DFT results

A (110)-oriented surface of ZrAgAl (I4mm) (10.7 Å film) was studied in optPBE-vdW, where its work function Φ equals 4.13 eV.

Within r2SCAN meta-GGA, the (101) surface of Sc2HfIr3 (P4/mmm) (11.9 Å film) is found to have a work function Φ of 3.56 eV.

Within HSE06 hybrid DFT, a (110)-oriented slab of MnFeAl2 (about 8 Å thick) (remark: doubtful) is found to have a work function Φ of 4.59 eV.

When HfB2 (P6/mmm) is measured, the work function is 3.6 eV (298 K). Within GGA-PBEsol, a (11-20)-oriented surface of hexagonal hafnium diboride (10.9 Å film) is found to have a work function Φ of 4.49 eV.

Within SOGGA, a (001)-oriented surface of PtSbSe (P2_13) (9.5 Å film) is found to have a work function Φ of 4.64 eV.

A (110)-oriented surface of Zr4Zn3Al (P4/mmm) (10.8 Å film) was studied in optPBE-vdW, where its work function Φ equals 3.99 eV.

Within GGA-PBEsol, a (10-11)-oriented surface of Ta12Cr (R-3m) (4.6 Å film) is found to have a work function Φ of 4.15 eV.

The (010) surface of Sc6O5 (C2/m) (14.1 Å film) was studied in r2SCAN meta-GGA, where its work function Φ equals 2.91 eV.

Within optB88-vdW, the (10-10) surface of ScHfP2 (R-3m) (4.2 Å film) is found to have a work function Φ of 4.26 eV.

A (001)-oriented slab of LaIrGe (about 10 Å thick (on the ordered crystal's own axes), with Sc for the outermost La) was studied in HSE06 hybrid DFT, where its work function Φ equals 4.18 eV.

A (010)-oriented surface of YPtAg (Cmcm) (14.3 Å film) was studied in BEEF-vdW, where its work function Φ equals 2.92 eV.

A (100)-oriented surface of tetragonal Heusler FeRh2Sn (4.1 Å film) was studied in GGA-PBEsol, where its work function Φ equals 4.70 eV.

In the lab, W (Im-3m) shows a work function of 5.25 eV ((110) face, clean surface). Within HSE06 hybrid DFT, the (110) surface of W (Pm-3n) (11.6 Å film) is found to have a work function Φ of 4.73 eV.

Within MS-PBEl, the (001) surface of UTcC2 (Pnma) (11.0 Å film) is found to have a work function Φ of 4.50 eV.

The (100) surface of YMnNiGe2 (I-4m2) (8.0 Å film) was studied in HSE06 hybrid DFT, where its work function Φ equals 4.14 eV.

A (100)-oriented surface of PdAu2Al6 (Immm) (4.2 Å film) was studied in HSE06 hybrid DFT, where its work function Φ equals 4.63 eV.